Simulation summary

O2PbSn (Pmmn, no. 59), in the unit cell of BaSnO2 by sX-LDA -> theoretical minimum direct energy gap 1.234 eV, median energy of optical transitions 4.776 eV
AuBr3 (P21/c) by evGW0@r2SCAN -> theoretical minimum direct energy gap 2.334 eV
CaNb2S6 (C2/m, no. 12) by DFT-HSE06 -> theoretical minimum direct energy gap 1.902 eV
Sn3Bi6Te11Se (Cm) by r2SCAN+rVV10 -> theoretical minimum direct energy gap 0.731 eV